{"compound": "ordered InP0.875As0.125", "space_group": "Amm2", "system": "neutral vacant indium site (site 2 of 6), 32-atom host supercell", "method": "DD-r2SCANH", "remark": "doubtful: the moment doesn't fit the electron count, so bands are partly filled on this k-mesh", "computed widest band gap in the vicinity of the Fermi level [eV]": 0.724, "computed highest occupied to lowest unoccupied eigenvalue gap [eV]": 0.000, "total spin magnetic moment of the cell [μ_B]": 0.750, "largest atomic spin magnetic moment [μ_B]": 0.125}
{"compound": "MnPtS4", "space_group": "P2/m", "method": "r2SCAN+rVV10", "magnetic moment [Bohr magnetons per atom]": 0.50}
{"compound": "Ca3OSi", "space_group": "Imma", "system": "hafnium dopant on a calcium site (10-fold site), 1 out of 18", "method": "r²SCAN", "energy of substitution [eV]": 2.16}
{"compound": "Ag2GaGeSr(100) surface", "space_group": "I4mm", "system": "d_slab = 9.0 Å", "method": "MACE-MPA-0 (machine-learned potential)", "surface energy per unit area [J/m2]": 0.73}
{"compound": "As4Ga4InN", "space_group": "R3m", "system": "neutral vacant gallium site (site 1 of 4), 40-atom host supercell", "method": "r2SCAN+D4", "remark": "doubtful", "total spin magnetic moment of the cell [μ_B]": 0.192, "largest atomic spin magnetic moment [μ_B]": 0.036}
{"compound": "TaNb5C3", "space_group": "R3", "system": "neutral Ta vacancy, 36-atom cell", "method": "HISS", "density of states within about 0.4 eV of the Fermi energy [states/eV per atom]": 0.325}
{"compound": "KIrF6 (potassium hexafluoroiridate(V))", "space_group": "R-3m", "system": "(11-20) surface plane, d_slab = 3.8 Å", "method": "PBEsol", "surface energy per unit area [J/m2]": 0.07}
{"compound": "GaMg4Sn", "space_group": "P4/mmm", "method": "PET-OMat-S (machine-learned potential)", "second-order elastic constant C44 [GPa]": 21.46, "Poisson's ratio (Voigt–Reuss–Hill average)": 0.287, "v_L (polycrystal) [km/s]": 4.572, "polycrystalline shear wave velocity [km/s]": 2.500, "Debye temperature Θ_D from the average sound velocity [K]": 285.1}
{"compound": "ordered PtGe0.5Si0.5", "space_group": "Pmc2_1", "system": "neutral vacant germanium site (site 1 of 2), 32-atom supercell, elemental reference states", "method": "r²SCAN", "formation enthalpy [eV]": 0.82}
{"compound": "CoPtSnU2", "space_group": "Pmc2_1", "method": "PBEsol", "volumetric mass density [g/cm^3]": 14.72, "average nearest-neighbor distance [Å]": 2.683, "length of lattice vector a [Å]": 3.341, "b [Å]": 7.456, "unit-cell edge length c [Å]": 7.684, "average distance from Co to its 9 nearest neighbors [Å]": 2.790}
{"compound": "AlCo2Ta", "space_group": "Fm-3m", "system": "silicon dopant on an aluminum site, 1 out of 8", "method": "PBEsol+DMFT", "maximum PM-phase persistent d-shell moment [μ_B]": 0.486, "largest equal-time local magnetic moment of any d shell [μ_B]": 1.449}
{"compound": "AgSnF6", "space_group": "P-1", "system": "neutral F interstitial, 32-atom cell", "method": "BEEF-vdW", "density of states within about 0.4 eV of the Fermi energy [states/eV per atom]": 0.411}
{"compound": "CaGePdZn2(100) surface", "space_group": "Imm2", "system": "d_slab = 8.3 Å", "method": "PBEsol", "surface energy per unit area [J/m2]": 1.01}
{"compound": "PdSb2Ti5", "space_group": "C2/c", "method": "r²SCAN", "density of states within about 0.4 eV of the Fermi energy [states/eV per atom]": 1.116}
{"compound": "Fe2PdTi3(110) surface", "space_group": "P4/mmm", "system": "d_slab = 10.1 Å", "method": "PBEsol", "surface energy per unit area [J/m2]": 2.35}
{"compound": "IrPdSi2", "space_group": "Pmc21", "system": "(010) surface, 6.1 Å film", "method": "r²SCAN", "density of states within about 0.2 eV of the Fermi energy [states/eV per atom]": 0.277}